First-principles data

r²SCAN gives La substituting for Ti in a stack of amorphous HfO2 sandwiched between TiN(001) electrodes (d = 0.7 Å from the electrode's outermost plane, interface 1, 5 N + 1 O coordination, 8.6×10¹³ cm^-2) (remark: one site in one model; only its sign was checked against measurements) an electron barrier shift (positive for an increase in effective work function) of -0.07 eV.

ωB97M-V//ωB97X-D3(BJ) predicts that the gas-phase dissociative electron attachment e⁻ + Si(OMe)3(acac) → Si(OMe)2(acac)⁻ (rearranged) + OCH3 (acac: acetylacetonato) (remark: not checked against measurements) has a thermochemical onset at 0 K of 2.54 eV.